DFT results

Bi12AuTa3O28 in P1 by HSE06 => theoretical band gap 1.79 eV
La₄GeS₃ in I4/mmm, #139 by r2SCAN+rVV10 => theoretical density 5.64 g/cm³, decomposition energy ΔE_d (compound minus competing phases) -6 meV/atom, atomization energy per atom 5.92 eV per atom, D(E_F) 0.37 per eV per atom
Rb₂SrCa₆ in P3̄m1, #164 by r2SCAN+rVV10 (remark: the magnetic order is undecided) => maximum on-site magnetic moment 0.05 μ_B, spontaneous magnetization 0.00 T, abs((N_↑ − N_↓)/(N_↑ + N_↓)) at E_F 0.00 %, energy gain of the FM state over the most stable alternative spin configuration -3 meV per magnetic atom
Sc3Zr3Ni2 in Pmc21 by r²SCAN => theoretical density 5.34 g/cm³, decomposition energy ΔE_d (compound minus competing phases) 61 meV/atom, atomization energy per atom 5.02 eV per atom, D(E_F) 1.09 per eV per atom